Calculated properties

| formula | symmetry | system | method | remark | result |
|---|---|---|---|---|---|
| Sc3Te4 | Pbam | S at the Te position (4-fold site), 1 in 16 | r²SCAN | - | density of states within about 0.4 eV of the Fermi level 0.387 states/eV per atom |
| Al4P3As | Amm2 | neutral P vacancy (site 3 of 4), 32-atom cell, from the pure elements | GGA-PBEsol | - | defect formation energy 4.1 eV |
| HfVS2Se2 | C2/m | sheet, 2 layers | r2SCAN+D3(BJ) | - | net moment 0.2 μB per atom |
| Y3Cu2In3 | P-62m | (10-10) surface, 6.5 Å film | HSE06 | doubtful: it includes the strain energy of another functional's geometry | surface energy 1.4 J/m² |
| GaBP2 | P3m1 | (11-20) face, 7.0 Å film | GGA-PBEsol | - | electron affinity 4.3 eV |
| La7Bi3N2 | Cmmm | (100) face, 7.7 Å film | HISS | - | density of states within about 0.2 eV of the Fermi level 0.732 states/eV per atom |
| Ba8Pt3Pd2 | C2/m | (110) face, 7.6 Å film | HISS | doubtful: the differences between the cells may be largely numerical noise or rounding | work function 2.3 eV |
| Rb2VCl3F | Immm | (100) face, 8.4 Å film | GGA-PBEsol | not the ground state | ionization potential 2.3 eV |
| Sn3Ge4Si3 | Imm2 | Sb at the Sn position (site 2 of 3), 1 in 9 | PET-OMat-S (machine-learned potential) | - | substitution energy 0.4 eV |
| PtAuBi2 | R-3m | - | r2SCAN+rVV10 | - | density of states within about 0.2 eV of the Fermi level 0.432 states/eV per atom; mean Fermi velocity 9.442 10⁵ m/s |
| Hf3Zr3IrSb2 | P31m | Mn at the Zr position, 1 in 9 | PBEsol+DMFT | - | largest lasting moment of a d shell in the paramagnet 3.731 μB; largest instantaneous moment of a d shell 3.847 μB |
| Au2Sn | I4/mmm | (101) face, 13.6 Å film | HSE06 | - | theoretical band gap 0.0 eV |
| Fe5CoGe6 | P2/m | neutral Ge vacancy (next to 2 Co and 4 Fe), 24-atom cell, from the pure elements | GGA-PBEsol | - | defect formation energy 2.5 eV |
| sulvanite-type Cu3VSe4 | - | Zn at the Cu position, 1 in 12 | r2SCAN+rVV10 | doubtful: it includes the strain energy of another functional's geometry | substitution energy 0.0 eV |
| Mg6AgAl | I4/mmm | (100) face, 4.5 Å film | HSE06 | doubtful | work function 3.7 eV |
| Hf4C3 | R-3m | (11-20) face, 6.5 Å film | LDA | doubtful: it includes the strain energy of another functional's geometry | surface energy 3.4 J/m² |
| MnNi3 | P6_3/mmc | (0001) face, 6.1 Å film | r2SCAN+rVV10 | - | work function 4.7 eV |
| K2NaAg3C6N6 | P-31m | B substituting for C, 1 in 12 | GGA-PBEsol | - | net spin moment of the cell 1 μB; largest spin moment on one atom 0.095 μB |
| HfCrSi | Pnma | (010) surface, 6.8 Å film | HSE06 | - | work function 4.0 eV |
| SrMg4Ga2 | Cmmm | (100) face, 6.8 Å film | optB88-vdW | - | work function 3.7 eV |
| ZrTiSnS6 | P3m1 | Sc substituting for Ti, 1 in 4 | PET-OMat-S (machine-learned potential) | doubtful: it includes the strain energy of another functional's geometry | substitution energy -0.5 eV |
| KRhTe2 | R3m | Pt at the Rh position, 1 in 7 | HSE06 | - | theoretical widest gap near the Fermi level 0.877 eV; theoretical gap between filled and empty levels 0.000 eV |
| Ba2TiRuO6 | I4/mmm | La at the Ba position, 1 in 6 | r²SCAN | - | lattice constant a 5.653 Å; lattice constant c 7.942 Å; mean distance from the doped site to its 12 nearest neighbours 2.750 Å; change in volume per atom -0.636 % |
| CdSbO2Cl | P21/m | - | r²SCAN | - | mean electron mass 0.72 electron masses |
| CuC4N2H4Cl2 | - | sheet | r²SCAN | - | ionization potential 5.9 eV |
| Ag5Te2Se | C2/c | - | OFR2 | doubtful: it includes the strain energy of another functional's geometry | energy of formation 0.0 eV per atom |
| LuVO4 | C2/c | - | r²SCAN | - | lattice constant a 7.046 Å; lattice constant b 11.01 Å; lattice constant c 4.982 Å |
| Sr2AgGe2 | C2/m | - | r2SCAN+D3(BJ) | - | density of states within about 0.2 eV of the Fermi level 0.387 states/eV per atom |
| ScNi6Si6 | P6/mmm | Pt at the Ni position, 5.56% Pt | GGA-PBEsol | - | density of states within about 0.4 eV of the Fermi level 0.514 states/eV per atom |
| Mo2Se3Te | P2/m | - | EV93 | - | hole mass (harmonic mean over directions) 1.337 m_e |
| VInO3 | R3c | - | r²SCAN | - | onset of strong absorption (10 per μm) 2.898 eV; reflectance at 589 nm 15.75 %; refractive index at 589 nm 2.314; extinction coefficient at 589 nm 0.060; refractive index at 193 nm 2.320; extinction coefficient at 193 nm 1.316 |
| Y3Sc4N7 | R-3m | Ti at the Y position (site 1 of 2), 1 in 9 | SevenNet-0 (machine-learned potential) | - | substitution energy 0.1 eV |